Relaxed structures from a DFT study of an O vacancy near the interface of amorphous Al2O3 on amorphous SiO2

They can include metastable forms and reference structures, such as a clean host or a free molecule. Learned potentials proposed many of the starting structures, and made any amorphous part.

A periodic cell (Al52O147Si35, charge +1, net moment 1 μB), relaxed in r2SCAN:
234
Lattice="11 0 0 0 11 0 0 0 24.3453" pbc="T T T"
Al 2.553 2.92 0.242
O 2.956 6.161 0.198
Si 7.102 7.291 0.216
Al 2.399 8.006 0.202
Al 5.281 0.878 0.278
Si 8.942 5.028 0.427
O 4.182 8.514 0.391
O 1.189 1.877 0.6
Al 6.038 4.664 0.58
O 4.054 2.104 0.732
Al 1.033 0.1 0.881
Al 10.624 2.728 0.977
O 2.251 9.77 1.138
O 9.477 1.512 1.24
O 7.695 4.238 1.188
O 6.054 6.412 1.15
Al 9.798 7.645 1.21
O 8.032 8.167 1.27
O 9.591 5.922 1.668
O 1.645 7.454 1.748
O 2.685 3.95 1.764
O 5.091 0.01 1.858
Al 2.39 5.812 1.972
Al 4.162 9.482 1.982
O 5.476 4.065 2.139
Al 4.107 3.028 2.336
O 0.012 3.542 2.515
O 10.378 8.538 2.543
Al 8.516 1.19 2.588
Al 1.176 8.973 2.631
O 0.618 10.767 2.593
O 7.497 10.769 2.748
Al 5.388 6.644 2.84
O 5.659 8.428 2.781
Al 7.36 9.041 2.797
Al 7.157 4.025 3.017
Al 10.328 5.111 3.071
O 7.106 2.196 3.165
O 3.695 6.272 3.163
Al 5.893 0.8 3.303
O 1.283 5.414 3.46
O 4.444 1.958 3.695
Al 1.256 3.569 3.845
O 8.781 4.264 3.794
O 6.395 5.631 3.928
Al 0.335 0.707 3.994
O 9.652 1.325 3.981
O 1.663 1.843 4.133
O 8.25 8.426 4.164
O 10.023 6.336 4.266
Al 10.126 8.06 4.31
O 0.974 8.509 4.383
O 2.869 3.925 4.594
Al 2.839 5.716 4.726
O 5.69 10.814 4.759
Al 3.269 2.17 5.08
Al 9.432 2.486 5.297
O 10.975 3.473 5.279
Al 9.099 5.299 5.378
O 0.279 10.785 5.516
Al 6.206 6 5.716
Al 4.339 10.164 5.712
O 3.094 0.411 5.782
O 4.31 5.882 5.825
O 3.541 8.601 5.761
Al 1.778 8.334 5.91
Al 7.846 8.253 5.924
O 7.947 6.442 6.014
O 8.548 3.746 6.185
O 1.912 6.604 6.218
O 9.866 8.383 6.17
Al 6.639 0.131 6.299
O 8.003 10.05 6.255
O 6.018 7.701 6.44
O 6.693 1.781 6.545
Al 9.73 10.457 6.457
O 9.601 1.33 6.641
Al 1.602 0.094 6.654
O 10.327 5.585 6.704
O 3.634 2.848 6.765
O 6.058 4.59 6.857
Al 0.006 4.026 6.971
Al 7.177 3.273 7.134
Al 4.313 7.539 7.07
O 5.396 10.236 7.126
Al 4.322 4.518 7.193
O 1.605 9.455 7.383
O 1.639 4.252 7.554
O 1.26 1.479 7.663
Al 9.867 6.976 7.688
Al 1.826 5.96 7.985
Al 2.496 2.781 8.196
O 3.681 6.114 8.182
O 10.076 10.579 8.195
Al 10.505 1.392 8.29
O 10.197 3.211 8.348
O 8.716 8.193 8.454
O 3.92 8.723 8.487
O 0.428 6.938 8.611
O 8.702 5.779 8.721
Al 5.55 9.626 8.803
O 7.373 3.419 8.917
O 4.267 3.833 8.959
Al 2.347 9.313 9.053
O 7.21 10.441 9.139
Al 8.843 9.792 9.177
Al 9.007 4.138 9.299
Al 7.685 7.077 9.351
O 4.971 0.163 9.622
O 6.152 7.983 9.561
Al 5.869 3.753 9.818
O 1.967 2.716 9.883
O 1.927 5.425 9.868
O 2.343 10.835 9.945
O 10.806 1.13 10.141
Al 3.814 5.4 10.092
Al 6.601 0.668 10.384
O 5.675 5.398 10.366
Al 0.697 6.747 10.447
O 1.887 8.148 10.413
O 8.222 1.331 10.739
Al 1.542 1.258 10.79
O 9.386 9.99 10.801
O 9.781 4.259 10.854
Al 3.99 10.881 11.041
Si 9.571 0.541 11.123
O 5.858 2.488 11.051
Al 1.584 4.01 11.135
O 7.757 6.887 11.091
O 10.283 7.421 11.148
O 3.999 6.876 11.174
Al 5.863 7.087 11.213
O 3.325 4.183 11.628
Si 2.975 8.04 11.686
O 3.773 9.369 11.805
O 5.804 10.989 11.854
O 2.996 0.982 12.028
O 0.932 2.549 12.148
O 0.984 5.482 12.098
Si 9.028 7.212 12.105
O 7.577 4.017 12.178
Si 9.137 4.398 12.343
Si 6.398 3.017 12.55
O 10.102 0.809 12.626
O 6.003 7.836 12.79
O 9.219 5.862 12.977
O 2.144 7.603 12.991
O 8.568 8.355 13.137
Si 3.673 4.033 13.232
Si 10.771 2.14 13.271
O 5.283 3.937 13.292
Si 6.076 0.292 13.426
O 6.828 1.747 13.449
O 9.792 3.392 13.397
Si 1.612 6.141 13.477
Si 3.2 1.103 13.668
Si 7.074 8.483 13.801
O 3.105 2.692 13.952
O 2.905 5.261 13.955
O 4.626 0.509 14.099
O 6.877 10.09 14.088
O 2.1 0.226 14.436
O 0.532 6.308 14.637
O 0.149 1.787 14.788
O 7.035 7.772 15.246
Si 1.01 0.655 15.567
Si 10.931 6.491 16.134
O 0.178 10.393 16.086
O 9.752 5.419 16.438
O 10.347 7.987 16.36
O 1.754 1.313 16.813
Si 6.845 7.852 16.846
O 1.137 6.255 17.169
O 5.374 7.292 17.218
Si 10.672 9.331 17.207
O 7.058 9.425 17.3
O 7.774 6.728 17.548
O 1.733 3.747 17.642
O 8.14 1.186 17.652
Si 8.802 5.507 17.765
O 3.207 8.357 17.943
O 8.156 4.003 17.992
O 9.425 9.947 18.009
Si 1.855 2.226 18.124
Si 7.948 10.574 18.083
Si 1.84 5.25 18.209
O 3.39 5.714 18.25
Si 4.205 7.125 18.289
O 0.714 8.976 18.378
Si 7.99 2.511 18.651
O 3.291 1.955 18.825
O 9.705 6.046 19.003
Si 2.178 8.982 19.014
O 0.728 1.797 19.229
O 6.524 2.254 19.33
O 2.568 10.494 19.337
O 7.269 10.713 19.559
O 1.081 5.252 19.653
O 4.71 7.245 19.841
Si 3.312 0.779 19.944
O 9.041 2.432 19.907
Si 6.337 0.885 20.206
O 4.811 0.393 20.271
Si 10.649 5.728 20.282
O 2.31 8.061 20.354
Si 0.784 1.43 20.824
O 9.736 4.694 21.126
Si 3.651 7.464 21.059
O 10.973 0.101 21.232
O 2.373 1.274 21.198
Si 9.537 3.126 21.3
O 10.975 6.851 21.366
O 6.683 1.145 21.733
O 0.022 2.574 21.675
O 3.417 6.106 21.906
O 4.277 8.567 22.06
O 9.999 9.006 22.221
O 8.469 2.847 22.495
Si 0.028 7.825 22.643
Si 10.222 10.554 22.573
O 8.808 0.271 22.893
Si 7.716 1.458 22.916
O 1.548 8.192 23.062
O 2.559 3.929 23.223
Si 3.499 5.231 23.261
Si 4.994 9.054 23.387
O 6.439 8.281 23.514
O 5.016 10.628 23.483
O 5.026 4.752 23.574
O 8.002 6.087 23.901
O 0.107 10.611 23.906
O 10.392 7.256 24.023
O 6.813 1.627 24.259
O 10.091 4.056 24.298

A periodic cell (Al52O147Si35, charge -1, net moment 1 μB), relaxed in r2SCAN:
234
Lattice="11 0 0 0 11 0 0 0 24.3453" pbc="T T T"
Al 5.347 1 0.129
Al 2.5 2.935 0.135
Al 2.43 8.494 0.096
O 2.886 6.371 0.205
Si 7.091 7.394 0.227
O 1.057 1.966 0.373
Si 8.868 5.12 0.389
O 4.219 8.746 0.412
O 4.069 2.174 0.486
Al 5.97 4.789 0.573
O 2.439 10.32 0.719
Al 0.931 0.236 0.787
Al 10.512 2.8 0.84
O 7.625 4.319 1.111
O 9.449 1.514 1.163
O 6.045 6.518 1.159
Al 9.776 7.716 1.198
O 8.048 8.294 1.226
O 9.507 6.006 1.627
O 5.185 0.218 1.721
O 1.877 8.024 1.733
O 2.638 3.727 1.755
Al 3.881 9.991 1.849
Al 2.376 6.311 1.929
O 5.423 4.1 2.075
Al 4.16 2.939 2.174
O 10.899 3.537 2.39
O 0.613 10.831 2.523
Al 8.516 1.256 2.561
O 10.404 8.487 2.582
Al 1.049 9.12 2.832
Al 7.385 9.091 2.825
O 7.516 10.823 2.774
O 1.153 5.542 2.914
Al 5.421 6.766 2.905
O 5.768 8.464 2.902
Al 7.112 4.097 3.001
Al 10.293 5.134 2.983
O 7.095 2.265 3.085
Al 1.503 3.687 3.176
O 3.679 6.421 3.169
Al 5.936 0.868 3.261
O 4.425 2.005 3.63
O 8.741 4.37 3.683
O 1.659 1.99 3.832
Al 0.326 0.872 3.939
O 6.358 5.612 3.919
O 9.606 1.353 3.958
O 8.326 8.357 4.093
O 10.133 6.251 4.317
O 2.735 4.065 4.424
Al 10.12 7.971 4.357
O 0.917 8.539 4.484
Al 3.841 10.285 4.486
O 5.561 10.836 4.672
Al 3.024 5.747 4.768
Al 3.154 2.33 4.973
Al 9.094 5.182 5.346
Al 9.4 2.353 5.412
O 10.885 3.27 5.416
O 2.985 0.521 5.521
O 3.529 8.828 5.516
O 0.245 10.892 5.458
O 4.393 5.671 5.812
Al 6.195 5.935 5.759
Al 7.838 8.215 5.815
Al 1.86 8.336 5.926
O 7.973 6.382 6.023
O 8.371 3.635 6.062
O 1.98 6.59 6.082
O 6.057 7.734 6.106
O 7.96 10.034 6.114
Al 6.486 0.036 6.215
O 9.807 8.328 6.183
Al 9.685 10.412 6.44
Al 1.622 0.147 6.563
O 6.54 1.67 6.625
O 9.481 1.216 6.742
O 3.515 2.945 6.678
O 10.283 5.461 6.709
Al 4.684 8.561 6.826
Al 10.982 3.913 7.019
O 6.095 4.596 7.039
Al 7.105 3.166 7.164
O 5.587 9.995 7.25
Al 4.33 4.529 7.266
O 1.681 9.507 7.323
Al 9.799 6.888 7.614
O 1.271 1.438 7.698
O 1.546 4.235 7.682
Al 1.842 5.957 7.796
Al 2.509 2.792 8.246
O 10.11 10.457 8.187
Al 10.504 1.29 8.325
O 3.53 5.857 8.335
O 10.135 3.092 8.374
O 0.451 6.941 8.449
O 8.742 8.096 8.521
O 3.976 8.741 8.491
O 8.721 5.675 8.758
O 7.362 3.285 8.97
O 4.239 3.599 8.977
Al 2.406 9.367 8.991
Al 5.682 9.584 8.983
Al 8.913 9.691 9.221
Al 8.988 4.027 9.345
O 7.3 10.372 9.317
Al 7.712 6.97 9.395
O 6.197 7.906 9.639
O 5.03 0.096 9.714
Al 5.821 3.635 9.83
O 1.91 2.711 9.941
O 2.404 10.829 9.98
Al 3.697 5.321 10.124
O 10.812 1.017 10.179
O 1.746 5.437 10.205
Al 0.671 6.859 10.221
O 1.884 8.194 10.303
O 5.601 5.271 10.409
Al 6.646 0.625 10.499
Al 1.562 1.218 10.808
O 9.497 9.849 10.837
O 8.268 1.208 10.933
O 9.786 4.13 10.9
O 5.896 2.393 11.11
O 7.773 6.726 11.137
O 3.989 6.853 11.129
Al 4.001 10.8 11.104
Si 9.629 0.396 11.202
Al 5.844 6.955 11.224
O 10.325 7.232 11.191
Al 1.501 3.939 11.28
Si 2.912 7.966 11.62
O 3.311 4.125 11.693
O 3.663 9.307 11.906
O 5.798 10.897 11.939
O 3.083 0.968 12.071
Si 9.05 7.056 12.138
O 0.929 2.338 12.199
O 7.583 3.97 12.235
Si 9.166 4.272 12.389
Si 6.426 2.948 12.595
O 0.896 4.91 12.639
O 10.161 0.6 12.72
O 1.982 7.354 12.775
O 6.011 7.745 12.797
O 9.253 5.735 13.051
O 8.585 8.231 13.146
Si 10.766 1.988 13.31
O 5.306 3.852 13.344
Si 3.7 4.012 13.283
O 9.711 3.176 13.415
Si 6.091 0.231 13.492
O 6.853 1.678 13.511
Si 1.639 5.963 13.57
Si 3.243 1.094 13.7
Si 7.087 8.4 13.791
O 3.11 2.676 14.018
O 3.074 5.299 14.053
O 6.898 10.004 14.12
O 4.655 0.485 14.193
O 2.137 0.204 14.462
O 0.69 6.404 14.784
O 0.146 1.737 14.855
O 7.043 7.716 15.262
Si 1.069 0.647 15.593
Si 10.998 6.54 16.213
O 0.258 10.389 16.154
O 10.348 8.01 16.436
O 9.821 5.451 16.471
O 1.832 1.343 16.813
Si 6.878 7.86 16.852
O 1.155 6.327 17.312
O 5.414 7.316 17.277
O 7.101 9.444 17.281
Si 10.694 9.357 17.256
O 8.173 1.215 17.601
O 7.818 6.76 17.582
O 1.74 3.785 17.665
Si 8.86 5.551 17.781
O 3.216 8.36 17.939
O 8.203 4.048 17.977
O 9.451 9.997 18.042
Si 1.885 2.256 18.119
Si 7.972 10.611 18.057
Si 1.879 5.272 18.273
O 3.435 5.727 18.31
Si 4.23 7.153 18.328
O 0.717 9.006 18.441
Si 8.027 2.545 18.595
O 3.318 2.03 18.844
O 9.768 6.097 19.017
Si 2.204 9.025 19.004
O 0.763 1.768 19.207
O 6.54 2.302 19.23
O 2.618 10.544 19.258
O 7.289 10.774 19.529
O 1.128 5.239 19.719
Si 3.342 0.813 19.917
O 9.076 2.452 19.852
O 4.717 7.321 19.881
Si 6.351 0.957 20.142
O 4.843 0.419 20.213
Si 10.696 5.758 20.306
O 2.323 8.148 20.36
Si 0.815 1.426 20.81
O 9.743 4.723 21.092
Si 3.647 7.556 21.093
O 2.404 1.262 21.186
Si 9.589 3.151 21.239
O 10.997 0.121 21.268
O 0.037 6.851 21.411
O 6.67 1.318 21.647
O 0.082 2.623 21.603
O 3.348 6.209 21.914
O 4.256 8.654 22.1
O 9.962 8.995 22.145
O 8.553 2.856 22.434
Si 10.157 10.537 22.549
Si 0.051 7.892 22.638
O 8.728 0.255 22.751
Si 7.731 1.517 22.832
O 1.551 8.395 22.973
O 2.459 4.1 23.245
Si 3.41 5.39 23.307
O 5.156 10.74 23.334
Si 5.046 9.173 23.385
O 6.446 8.346 23.478
O 4.94 4.91 23.58
O 7.997 6.224 23.859
O 10.925 10.547 23.95
O 10.505 7.356 24.059
O 6.875 1.746 24.172
O 9.997 4.157 24.202

A periodic cell (Al52O147Si35, charge +2), relaxed in r2SCAN:
234
Lattice="11 0 0 0 11 0 0 0 24.3453" pbc="T T T"
Al 2.393 7.745 0.028
Al 5.333 0.963 0.211
Al 2.545 2.942 0.231
O 2.983 6.065 0.178
Si 7.028 7.328 0.188
O 3.977 8.625 0.229
Si 8.89 5.047 0.401
Al 6.002 4.695 0.58
O 1.19 1.915 0.678
O 4.064 2.142 0.711
Al 10.589 2.756 1
Al 1.212 0.178 1.125
O 5.967 6.46 1.121
O 7.64 4.263 1.169
Al 9.735 7.632 1.163
O 7.969 8.204 1.239
O 9.435 1.575 1.315
O 1.695 7.551 1.649
O 2.665 3.977 1.746
O 9.501 5.934 1.666
O 5.168 0.077 1.791
Al 4.256 9.577 1.761
O 2.538 10.02 1.899
Al 2.352 5.822 1.989
O 5.428 4.12 2.146
Al 4.077 3.054 2.332
O 10.967 3.591 2.524
O 10.352 8.45 2.525
Al 8.482 1.227 2.647
O 0.391 10.736 2.619
O 5.515 8.516 2.676
Al 1.101 8.973 2.651
Al 5.323 6.68 2.82
Al 7.302 9.077 2.782
O 7.478 10.795 2.801
Al 7.114 4.061 3.011
Al 10.236 5.13 3.066
O 7.05 2.234 3.15
O 3.638 6.336 3.162
Al 5.863 0.839 3.309
O 1.252 5.459 3.442
O 4.391 1.963 3.675
O 8.71 4.316 3.795
Al 1.19 3.588 3.86
O 6.349 5.708 3.901
Al 0.262 0.714 4.023
O 9.591 1.35 4.047
O 1.609 1.845 4.086
O 8.169 8.398 4.128
O 10.005 6.334 4.289
Al 10.077 8.052 4.305
O 0.962 8.511 4.371
O 2.814 3.941 4.577
Al 2.792 5.737 4.734
O 5.616 10.807 4.736
Al 3.219 2.184 5.067
O 10.941 3.464 5.302
Al 9.401 2.462 5.392
Al 9.072 5.303 5.401
O 0.249 10.789 5.534
Al 6.173 6.022 5.699
O 3.515 8.638 5.722
O 3.046 0.427 5.769
O 4.278 5.898 5.804
Al 4.307 10.204 5.779
Al 7.812 8.258 5.911
Al 1.749 8.355 5.915
O 7.914 6.449 6.017
O 9.829 8.412 6.133
O 8.536 3.761 6.212
O 1.894 6.628 6.219
O 7.977 10.055 6.226
Al 6.63 0.146 6.254
O 6.719 1.807 6.411
O 5.982 7.73 6.404
Al 9.708 10.428 6.486
Al 1.567 0.106 6.672
O 9.573 1.304 6.706
O 3.612 2.857 6.742
O 10.314 5.592 6.71
O 6.026 4.596 6.822
Al 10.995 4.033 6.995
Al 7.138 3.279 7.115
Al 4.284 7.552 7.052
O 5.401 10.291 7.14
Al 4.293 4.53 7.183
O 1.592 9.463 7.384
O 1.636 4.264 7.545
O 1.243 1.494 7.671
Al 9.846 6.946 7.731
Al 1.817 5.969 7.996
Al 2.493 2.793 8.203
O 3.672 6.122 8.166
O 10.084 10.548 8.219
Al 10.496 1.381 8.329
O 10.185 3.208 8.36
O 3.911 8.748 8.45
O 8.705 8.184 8.454
O 0.416 6.938 8.615
O 8.675 5.761 8.719
Al 5.555 9.635 8.807
O 7.335 3.399 8.895
O 4.241 3.826 8.942
Al 2.342 9.326 9.059
Al 8.851 9.772 9.214
O 7.219 10.427 9.159
Al 8.977 4.117 9.308
Al 7.658 7.066 9.34
O 6.129 7.973 9.533
O 4.981 0.173 9.621
Al 5.841 3.739 9.817
O 1.952 2.726 9.884
O 1.923 5.429 9.859
O 2.346 10.854 9.934
Al 3.799 5.397 10.098
O 10.807 1.126 10.161
O 5.658 5.391 10.347
Al 6.609 0.667 10.397
O 1.88 8.153 10.404
Al 0.691 6.749 10.458
O 8.228 1.341 10.737
Al 1.545 1.267 10.8
O 9.385 9.997 10.835
O 9.766 4.256 10.853
Al 3.997 10.896 11.04
Si 9.57 0.549 11.15
O 5.852 2.485 11.056
Al 1.572 4.016 11.137
O 7.735 6.881 11.076
O 10.257 7.424 11.113
O 3.986 6.877 11.161
Al 5.845 7.084 11.196
O 3.318 4.189 11.621
Si 2.972 8.048 11.678
O 3.773 9.375 11.775
O 5.804 10.99 11.859
O 2.998 0.993 12.024
O 0.98 5.507 12.082
Si 9.012 7.217 12.084
O 0.93 2.563 12.155
O 7.573 4.016 12.18
Si 9.129 4.404 12.346
Si 6.394 3.017 12.556
O 10.097 0.832 12.65
O 5.979 7.858 12.752
O 9.212 5.875 12.963
O 2.143 7.619 12.985
O 8.551 8.37 13.099
Si 3.669 4.04 13.229
Si 10.775 2.163 13.29
O 5.279 3.943 13.287
Si 6.072 0.29 13.434
O 9.796 3.415 13.407
O 6.825 1.745 13.454
Si 1.611 6.157 13.469
Si 3.198 1.112 13.667
Si 7.059 8.479 13.767
O 3.102 2.701 13.95
O 2.9 5.271 13.942
O 4.62 0.513 14.101
O 6.86 10.077 14.095
O 2.091 0.233 14.42
O 0.532 6.318 14.627
O 0.173 1.825 14.806
O 7.03 7.697 15.174
Si 1.017 0.665 15.564
Si 10.94 6.463 16.13
O 0.152 10.412 16.051
O 9.738 5.404 16.388
O 10.415 7.97 16.409
O 1.791 1.276 16.821
Si 6.839 7.798 16.769
O 5.36 7.26 17.149
O 1.135 6.156 17.156
O 7.079 9.377 17.168
Si 10.701 9.354 17.198
O 7.751 6.678 17.5
O 8.118 1.146 17.627
Si 8.772 5.45 17.703
O 1.742 3.669 17.788
O 8.121 3.948 17.93
O 3.202 8.329 17.899
O 9.421 9.918 17.985
Si 7.931 10.516 17.993
Si 1.928 2.126 18.171
Si 1.846 5.209 18.238
O 3.396 5.679 18.234
Si 4.204 7.094 18.229
O 0.779 9.142 18.376
Si 8.055 2.468 18.634
O 3.391 1.861 18.826
O 9.67 5.956 18.958
Si 2.235 8.989 19.007
O 0.843 1.602 19.28
O 7.189 10.569 19.432
O 6.701 2.189 19.513
O 2.803 10.403 19.486
O 1.091 5.325 19.684
O 9.23 2.462 19.778
O 4.727 7.22 19.783
Si 3.45 0.769 20.028
Si 10.618 5.749 20.243
Si 6.496 0.761 20.279
O 2.291 7.973 20.291
O 4.933 0.509 20.516
Si 0.915 1.372 20.893
Si 3.659 7.446 20.981
Si 9.624 3.105 21.223
O 9.825 4.683 21.156
O 2.507 1.318 21.255
O 10.768 6.988 21.253
O 0.24 0.018 21.453
O 7.131 0.676 21.743
O 0.084 2.528 21.656
O 3.469 6.125 21.91
O 4.25 8.625 21.931
O 8.484 2.812 22.347
O 9.992 9.085 22.498
Si 10.945 7.782 22.631
Si 10.501 10.571 22.828
Si 7.927 1.397 22.933
O 1.507 8.062 22.966
O 9.224 0.472 23.227
O 2.565 3.891 23.166
Si 3.534 5.165 23.197
Si 4.916 9.13 23.265
O 5.049 4.702 23.532
O 6.327 8.328 23.518
O 4.952 10.694 23.462
O 7.932 6.122 23.889
O 10.384 7.121 24.013
O 0.515 10.454 24.099
O 6.879 1.63 24.16
O 10.031 4.056 24.291

A periodic cell (Al52O147Si35), relaxed in r2SCAN:
234
Lattice="11 0 0 0 11 0 0 0 24.3453" pbc="T T T"
O 3.011 6.166 0.217
Al 2.295 8.037 0.215
Al 5.29 0.84 0.326
Al 2.574 2.888 0.28
Si 7.109 7.309 0.271
Si 8.959 5.056 0.442
O 4.061 8.636 0.515
O 1.183 1.892 0.6
Al 6.064 4.678 0.603
Al 0.757 0.115 0.783
O 4.083 2.086 0.777
O 1.701 9.634 0.841
Al 10.65 2.756 0.969
O 9.563 1.471 1.245
O 7.727 4.25 1.212
O 6.075 6.41 1.204
Al 9.879 7.668 1.227
O 8.079 8.164 1.297
O 9.646 5.94 1.667
O 2.711 3.936 1.805
O 1.593 7.377 1.758
O 5.182 10.981 1.899
Al 2.434 5.818 1.98
O 5.515 4.054 2.158
Al 4.209 9.454 2.282
Al 4.144 3.018 2.361
O 0.042 3.562 2.514
Al 8.585 1.183 2.6
O 10.406 8.592 2.556
Al 1.288 9.04 2.583
O 0.621 10.837 2.572
Al 7.441 9.038 2.82
O 7.58 10.765 2.777
Al 5.428 6.63 2.89
O 5.756 8.397 2.873
Al 7.198 4.025 3.034
Al 10.386 5.137 3.079
O 7.174 2.198 3.172
O 3.733 6.259 3.188
Al 5.959 0.807 3.312
O 1.323 5.404 3.502
O 4.508 1.968 3.729
Al 1.308 3.57 3.838
O 8.827 4.282 3.799
Al 0.386 0.716 3.997
O 9.701 1.345 3.996
O 6.427 5.601 3.973
O 1.707 1.854 4.164
O 8.311 8.437 4.201
O 10.059 6.355 4.278
Al 10.188 8.084 4.3
O 0.991 8.53 4.388
O 2.915 3.923 4.621
Al 2.864 5.712 4.737
O 5.758 10.83 4.77
Al 3.311 2.167 5.094
Al 9.472 2.497 5.302
O 0.008 3.477 5.293
Al 9.13 5.306 5.374
O 0.305 10.804 5.532
Al 4.355 10.143 5.628
O 3.138 0.416 5.805
Al 6.24 5.993 5.753
O 3.567 8.578 5.796
O 4.335 5.878 5.855
Al 1.805 8.332 5.895
Al 7.89 8.254 5.942
O 7.984 6.442 6.037
O 8.556 3.744 6.18
O 1.929 6.602 6.232
O 9.901 8.381 6.204
Al 6.649 0.119 6.332
O 8.028 10.05 6.295
O 6.052 7.684 6.485
Al 9.76 10.463 6.462
O 6.694 1.76 6.642
Al 1.64 0.096 6.654
O 9.617 1.339 6.653
O 10.348 5.583 6.717
O 3.66 2.847 6.79
O 6.082 4.587 6.896
Al 0.038 4.03 6.976
Al 4.338 7.541 7.091
O 5.387 10.202 7.102
Al 7.204 3.268 7.153
Al 4.34 4.516 7.203
O 1.625 9.456 7.386
O 1.664 4.255 7.574
O 1.284 1.475 7.677
Al 9.891 6.997 7.672
Al 1.84 5.969 7.985
Al 2.515 2.779 8.204
O 3.692 6.116 8.208
O 10.096 10.587 8.206
Al 10.524 1.396 8.287
O 10.223 3.217 8.356
O 8.736 8.198 8.468
O 3.933 8.715 8.524
O 0.442 6.946 8.62
O 8.728 5.789 8.735
Al 5.552 9.627 8.785
O 7.402 3.43 8.939
O 4.282 3.84 8.98
Al 2.353 9.311 9.049
O 7.213 10.448 9.13
Al 8.848 9.803 9.166
Al 9.033 4.149 9.302
Al 7.709 7.084 9.358
O 4.976 0.163 9.617
O 6.174 7.987 9.57
Al 5.889 3.763 9.822
O 1.979 2.719 9.893
O 1.932 5.43 9.889
O 2.348 10.83 9.953
O 10.812 1.133 10.148
Al 3.825 5.407 10.091
Al 6.604 0.668 10.375
O 5.689 5.402 10.383
Al 0.705 6.755 10.446
O 1.892 8.155 10.424
O 8.223 1.329 10.744
Al 1.55 1.258 10.788
O 9.382 9.989 10.798
O 9.793 4.257 10.866
Al 3.992 10.874 11.032
Si 9.573 0.539 11.12
O 5.866 2.493 11.054
Al 1.594 4.01 11.144
O 7.774 6.892 11.103
O 4.01 6.884 11.175
Al 5.875 7.093 11.209
O 10.304 7.422 11.184
O 3.333 4.182 11.643
Si 2.984 8.043 11.69
O 3.77 9.377 11.828
O 5.809 10.989 11.849
O 3.015 0.992 12.018
O 0.988 5.461 12.124
Si 9.038 7.208 12.125
O 0.938 2.537 12.156
O 7.585 4.016 12.194
Si 9.146 4.393 12.352
O 10.098 0.801 12.626
Si 6.402 3.016 12.553
O 6.006 7.838 12.789
O 9.225 5.854 12.993
O 2.16 7.591 12.996
Si 3.678 4.025 13.243
O 8.569 8.339 13.17
Si 10.772 2.129 13.272
O 5.289 3.929 13.306
Si 6.077 0.29 13.42
O 9.799 3.383 13.405
O 6.828 1.743 13.453
Si 1.625 6.132 13.487
Si 3.202 1.094 13.657
Si 7.066 8.482 13.81
O 3.109 2.681 13.958
O 2.916 5.253 13.975
O 4.626 0.498 14.098
O 6.882 10.092 14.085
O 2.087 0.205 14.395
O 0.548 6.317 14.648
O 0.14 1.763 14.789
O 6.978 7.786 15.261
Si 1.026 0.643 15.553
Si 10.927 6.5 16.134
O 0.206 10.399 16.131
O 10.334 7.996 16.347
O 9.742 5.424 16.407
O 1.828 1.337 16.741
Si 6.808 7.85 16.864
O 1.117 6.268 17.188
Si 10.652 9.326 17.222
O 5.352 7.278 17.27
O 7.019 9.418 17.332
O 7.76 6.722 17.522
O 8.105 1.175 17.615
O 1.742 3.768 17.578
Si 8.777 5.491 17.725
O 8.116 3.991 17.919
O 3.157 8.312 17.94
O 9.391 9.946 17.998
Si 1.858 2.247 18.06
Si 7.916 10.579 18.093
Si 1.818 5.246 18.214
O 3.368 5.703 18.305
Si 4.178 7.118 18.341
O 0.661 8.929 18.407
Si 7.929 2.509 18.598
O 3.263 1.978 18.816
O 9.672 6.005 18.972
Si 2.141 8.961 19.009
O 0.683 1.817 19.103
O 6.44 2.259 19.226
O 2.534 10.494 19.208
O 1.029 5.196 19.639
O 7.242 10.76 19.57
Si 3.252 0.756 19.888
O 8.953 2.44 19.871
O 4.671 7.283 19.889
O 4.754 0.365 20.211
Si 6.258 0.927 20.166
Si 10.596 5.686 20.264
O 2.293 8.095 20.378
Si 0.69 1.409 20.692
O 10.753 0.131 20.968
O 2.259 1.187 21.115
O 9.657 4.673 21.106
Si 3.611 7.472 21.127
Si 9.492 3.1 21.267
O 10.91 6.818 21.328
O 0.002 2.578 21.565
O 6.528 1.325 21.68
O 3.418 6.064 21.902
O 10.049 9.01 22.127
O 4.23 8.536 22.166
Si 10.091 10.589 22.369
O 8.492 2.768 22.497
Si 0.022 7.805 22.596
O 8.584 0.136 22.653
Si 7.628 1.424 22.848
O 1.565 8.034 22.978
O 2.606 3.909 23.266
Si 3.527 5.228 23.288
Si 4.911 9.071 23.506
O 4.995 10.648 23.478
O 5.067 4.763 23.584
O 6.365 8.3 23.632
O 10.969 10.957 23.628
O 7.988 6.099 23.928
O 10.343 7.317 23.986
O 6.82 1.579 24.244
O 10.082 4.069 24.286
